{"formula": "cubic ThCoSb", "sg": "F-43m", "xc": "DFT (r2SCAN)", "K0 [GPa]": 117}
{"formula": "hexagonal BaSiO₃", "sg": "P6₃/mmc", "xc": "DFT (r2SCAN)", "K0 [GPa]": 108}
{"formula": "hexagonal BaPb₂Co₃Ge₃O₁₂", "sg": "P6₃", "xc": "r²SCAN+U", "K0 [GPa]": 57}
{"formula": "GaCl2F", "sg": "Immm", "xc": "r²SCAN+rVV10", "K0 [GPa]": 36}